Simulation summary

Calculations on a sheet of Janus PtSSe (P3m1) (1 layer) with r2SCAN yield a calculated bandgap of 1.75 eV.